Computed values

The reaction GaCl(g) → GaCl* (adsorption of a growth species) on bare AlN (11-20) surface (1.07 nm² supercell) was studied in r²SCAN+rVV10 (remark: its k-points omit Γ, so the gap may be too wide), where its computed gap of the thin slab with its surface states (before adsorption) equals 4.04 eV and its computed gap of the thin slab with its surface states (with the molecule adsorbed) equals 2.91 eV.

Within B2GP-PLYP-D3(BJ)//ωB97X-D3(BJ), the gas-phase dissociative ionization e⁻ + Pt(MeCp) → Pt⁺ + MeCp + 2 e⁻ (remark: not checked against measurements) is found to have a thermochemical threshold energy at 0 K of 11.71 eV.

Within r²SCAN with semicore states, an O atom (bonded to 2 In and 2 Ga at 1.86 to 2.45 Å) in amorphous indium gallium zinc oxide with an atomic ratio of In:Ga:Zn = 3:2:1 (melt-quench model no. 1, without defects) (remark: such values missed their lab check; a learned potential made the glass) is found to have a quadrupole coupling C_Q of ¹⁷O of -2.80 MHz.

Mn_Rh at the Σ3 (111)[1-10] STGB in CsCl-type RhAl (A = 0.61 nm² per solute) was studied in RPBE (remark: not checked against measurements), where its segregation energy from a substitutional site in bulk RhAl (negative if bound) (most stable site) equals 0.03 eV.

Within r²SCAN on HSE06 geometries, B_i in α-quartz SiO2 in P3_221, trigonal (charge +2, spin 1/2, about C1 symmetry, nucleus: O with 1 B at 1.52 Å and 2 Si at 1.70 to 1.75 Å, 1.52 Å from the atom with the most spin) (remark: this charge is never the stable one; in a test radical the isotropic part was over 25% off the all-electron value) is found to have an isotropic ¹⁷O hyperfine coupling a of -53.3 MHz and an axial ¹⁷O hyperfine coupling b (A∥ = a + 2b) of -8.50 MHz.

A Zn atom (neighbours O at 1.83, 1.90 and 1.92 Å; nearest metal Zn at 2.83 Å; 2.49 Å from the defect) at an O vacancy (charge +2; the missing O was bonded to 2 In and 2 Zn; nearest metals Zn at 1.9 Å, In at 2.2 Å, In at 2.3 Å, Zn at 2.5 Å and In at 3.6 Å) in amorphous In-Ga-Zn oxide (In:Ga:Zn = 3:1:2) was studied in HSE06 ΔSCF on r²SCAN geometries (remark: not checked against measurements; a learned potential made the glass; without the cell's charged background, about 0.2 eV higher per unit of positive charge), where its core-level Zn 2p binding-energy shift (relative to its element's mean in the defect-free film) equals 0.52 eV.

the exchange reaction NbF5(g) + SiH2Cl2(g) → NbClF4(g) + SiH2ClF(g) was studied in ωB97X-D3(BJ), where its activation entropy at 298 K and 1 bar (from separated reactants, singlet path) equals -166.4 J/(mol K) and its zero-point contribution to the activation enthalpy (from separated reactants, singlet path) equals 3.6 kJ/mol.

Within r²SCAN ΔSCF on r²SCAN+rVV10 geometries, a Cl atom (bonded to Mo) of intact adsorbed MoCl5 on clean Ir(111) (adsorption density 0.98 nm⁻²) (remark: not checked against measurements; may be in another magnetic state) is found to have an initial-state part of the Cl 2p3/2 shift (relative to Cl bonded to H in gaseous HCl, after adding the adsorbate-free surface's work function) of -0.42 eV.

Within DFT-HSE06, free-standing SnO monolayer with C at the O site (remark: a further charge may be stable) is found to have a most stable charge with Fermi level in mid gap of -1 e, a highest stable charge of 2 e and a lowest stable charge of -2 e.

A nearest-neighbor Si_Hf–Mg_Hf pair in monoclinic HfO2 in P2_1/c, monoclinic (charge -2, atom: Si with 4 O at 1.64 to 1.70 Å, part of the defect) was studied in DFT-r2SCAN, where its Bader charge of Si (ground state) equals 3.15 e.

As_i in ordered Hf0.5Zr0.5O2 in Cmmm, orthorhombic was studied in DD-RSH-CAM (remark: the guest may have taken a host atom's site), where its distance from the As atom to its nearest neighbour, O (charge +3) equals 1.72 Å.

B_C in 3C-SiC (3C polytype, charge 0, spin 1/2, about C1 symmetry, nucleus: C with 4 Si at 1.89 to 1.91 Å, 3.04 Å from the atom with the most spin) was studied in PBEsol on HSE06 geometries, where its isotropic ¹³C hyperfine coupling a equals 8.87 MHz, its axial ¹³C hyperfine coupling b (A∥ = a + 2b) equals 6.24 MHz and its net spin on the atom (in its Voronoi cell) equals 0.059 electrons.